Calculated properties

r2SCAN gives Ruddlesden-Popper Sr2SnO4 (space group I4/mmm) (+2% biaxial strain in the (001) plane) a volume of 15.3 Å³/atom.
optB88-vdW gives ordered Mg0.25Zn0.75O (space group P3m1) (+2.4% biaxial strain in the (11-20) plane) a strain energy per atom of 7.853 meV per atom and an average in-plane stress (tensile positive) of 4.412 GPa.